DFT results

compound; system; theory; remark; s-projected atomic spin population (PAW sphere) [electrons]; α minus β p-electron population in the atom's PAW sphere [electrons]; d-projected spin population within the atomic PAW sphere [electrons]
amorphous InGaZnO4 of low density (5.24 g/cm³); "Zn atom (neighbours O at 1.86, 1.96 and 1.98 Å; nearest metal Zn at 2.87 Å; 2.13 Å from the defect) at an O vacancy (charge +1; the missing O was bonded to 1 In, 1 Ga and 1 Zn; nearest metals In at 1.8 Å, Zn at 2.1 Å, Ga at 2.8 Å, In at 3.0 Å and Ga at 3.3 Å)"; HSE06 on r2SCAN geometries; "a learned potential made the glass; this form is never the stable one in HSE06"; 0.002; 0.005; 0.005